Ba2ZrMnO6 [Fm-3m] by r2SCAN meta-GGA => net moment 0.00 μB per atom
intermetallic Fe2Pt3PdNi2 [No. 25] by r2SCAN meta-GGA => net moment 1.25 μB per atom
Cs2Ru2Fe2O7 [P-1] by PBE+U => net moment 0.00 μB per atom
Mn6AuGaC2 [P4/mmm], +0.5% biaxial strain in the (100) plane by PW91 => net moment 1.49 μB per atom
HfTiN2 [P-6m2], -3% biaxial strain in the (10-10) plane, other dimensions held by DFT (PBEsol) => net moment 0.11 μB per atom
ordered Ta0.5Nb0.5Co2 [No. 187], spins alternating (11-20) planes by DFT (PBE) (remark: doubtful) => net moment 0.00 μB per atom
potassium molybdenum bromide K3MoBr6 [No. 225] by SCAN => net moment 0.30 μB per atom
nickel, spins ferromagnetic by r2SCAN meta-GGA => net moment 0.68 μB per atom [measured: Ni (fcc, Fm-3m): saturation moment per atom = 0.6 μB]
Mn2P2S3Se3 [Cm], -1.5% biaxial strain in the (001) plane, other dimensions held by LDA+U => net moment 0.00 μB per atom
Mn5NiSnGe [Amm2], -1.5% uniaxial strain along [001] by r2SCAN meta-GGA => net moment 1.89 μB per atom
intermetallic Co3Au2Ag3Sn4 [No. 10] by DFT (PBEsol) => net moment 0.19 μB per atom
gadolinium cobalt titanium oxide Gd2CoTiO6 [No. 225] by r2SCAN meta-GGA => net moment 1.47 μB per atom